DFT results

crystal	space group	system	theory	remark	result
NiPd₂Te₂	Ibam	(010) surface	RPBE	on (010), next to Pd	barrier to splitting gaseous H2 in RPBE 1.69 eV; transition-state energy for splitting H2 in RPBE 1.69 eV; energy of H2's fragments side by side in RPBE 1.60 eV
perovskite MgNi₃C	-	(100) surface	RPBE	on the MgNi side of (100), nearest to Ni	barrier to splitting gaseous H2 in RPBE 0.19 eV; transition-state energy for splitting H2 in RPBE 0.19 eV
Nb2AuAl3	P63/mmc	(20-21) surface	RPBE	on (20−21), with the saddle 0.36 eV below the gas	barrier to splitting gaseous H2 in RPBE 0.00 eV
Y₂Ga₇	P3̄m1	(101̄0) surface	RPBE	on (10−10), next to Ga and Y	barrier to splitting gaseous H2 in RPBE 0.74 eV; transition-state energy for splitting H2 in RPBE 0.74 eV; energy of H2's fragments side by side in RPBE 0.37 eV
La₄SbTe₃	I4/mmm	(100) surface	RPBE	on (100), next to La	barrier to splitting gaseous H2 in RPBE 1.208 eV; transition-state energy for splitting H2 in RPBE 1.21 eV; energy of H2's fragments side by side in RPBE 0.76 eV
ScNi₄P₃	P4/mmm	(102) surface	RPBE	on (102), next to Ni	barrier to splitting gaseous H2 in RPBE 0.62 eV; transition-state energy for splitting H2 in RPBE 0.62 eV
Ti₂NbC₃	Pnma	(010) surface	RPBE	on (010), next to C and Nb	barrier to splitting gaseous H2 in RPBE 0.79 eV; transition-state energy for splitting H2 in RPBE 0.79 eV; energy of H2's fragments side by side in RPBE 0.64 eV
VRu₄Si₃	P4/mmm	(100) surface	RPBE	on the VRu2Si side of (100)	barrier to splitting gaseous H2 in RPBE 0.00 eV
TaAuBe	Cmcm	(010) surface	RPBE	on (010), nearest to Au	barrier to splitting gaseous H2 in RPBE 0.40 eV
Ta₂NbAu₂	I4/mmm	(001) surface	RPBE	on (001), nearest to Au	barrier to splitting gaseous H2 in RPBE 0.56 eV; transition-state energy for splitting H2 in RPBE 0.56 eV
NiPdSi₂	Pmc2₁	(110) surface	RPBE	on (110), nearest to Si	barrier to splitting gaseous H2 in RPBE 0.50 eV; transition-state energy for splitting H2 in RPBE 0.50 eV
Ni₄Sb₃Te₅	R3	(101̄1) surface	RPBE	on the Te side of (10−11), next to Ni	barrier to splitting gaseous H2 in RPBE 0.925 eV; transition-state energy for splitting H2 in RPBE 0.93 eV
Ni₂BeSi	Fm3̄m	(110) surface	RPBE	on (110), next to Ni	barrier to splitting gaseous H2 in RPBE 0.38 eV; transition-state energy for splitting H2 in RPBE 0.38 eV
ThTc₂Si₂	I4/mmm	(001) surface	RPBE	on (001), next to Si and Th	barrier to splitting gaseous H2 in RPBE 0.58 eV; transition-state energy for splitting H2 in RPBE 0.58 eV; energy of H2's fragments side by side in RPBE 0.40 eV
hexagonal ZrO	P6̄2m	(101̄1) surface	RPBE	on (10−11), with the saddle 0.24 eV below the gas	barrier to splitting gaseous H2 in RPBE 0.00 eV
Pd8Au2Al	C2/m	(51-1) surface	RPBE	on (51−1), nearest to Pd	barrier to splitting gaseous H2 in RPBE 0.04 eV
one-dimensional long-period superstructure PdCu₃	P4/mmm	(117) surface	RPBE	on (117), next to Pd	barrier to splitting gaseous H2 in RPBE 0.34 eV; transition-state energy for splitting H2 in RPBE 0.34 eV
ZrMoN	P4/nmm	(001) surface	RPBE	on (001), next to N and Zr	barrier to splitting gaseous H2 in RPBE 0.827 eV; transition-state energy for splitting H2 in RPBE 0.83 eV; energy of H2's fragments side by side in RPBE 0.79 eV
L10 FePd	P4/mmm	(101) surface	RPBE	on (101), nearest to Fe	barrier to splitting gaseous H2 in RPBE 0.16 eV; transition-state energy for splitting H2 in RPBE 0.16 eV
rock-salt ZrN	Fm-3m	(100) surface	RPBE	on (100), next to Zr	barrier to splitting gaseous H2 in RPBE 0.796 eV; transition-state energy for splitting H2 in RPBE 0.80 eV; energy of H2's fragments side by side in RPBE 0.35 eV
ErPd₂Si₂	I4/mmm	(103) surface	RPBE	on (103), next to Er and Si	barrier to splitting gaseous H2 in RPBE 0.46 eV; barrier to splitting adsorbed H2 in RPBE 0.56 eV; transition-state energy for splitting H2 in RPBE 0.46 eV; energy of H2's fragments side by side in RPBE -0.59 eV
LiAu7	Fm-3m	(111) surface	RPBE	on the LiAu3 side of (111), next to Au	barrier to splitting gaseous H2 in RPBE 1.08 eV; transition-state energy for splitting H2 in RPBE 1.08 eV; energy of H2's fragments side by side in RPBE 0.42 eV
Mn₇GeN₂	P4/mmm	(001) surface	RPBE	on the Mn2N side of (001), next to Mn	barrier to splitting gaseous H2 in RPBE 0.493 eV; transition-state energy for splitting H2 in RPBE 0.49 eV; energy of H2's fragments side by side in RPBE -0.11 eV
MgGa₂SiAs₄	I4̄2m	(102) surface	RPBE	on (102), next to As and Ga	barrier to splitting gaseous H2 in RPBE 0.69 eV; transition-state energy for splitting H2 in RPBE 0.69 eV; energy of H2's fragments side by side in RPBE -0.01 eV